PET-OMat-S (machine-learned potential) run on ScAg3C [Pm-3m] finished: G_H = 25.51 GPa, Hill Young's modulus E_H = 70.42 GPa, elastic tensor component C11 = 142.1 GPa, elastic tensor component C12 = 76.04 GPa, elastic tensor component C44 = 21.44 GPa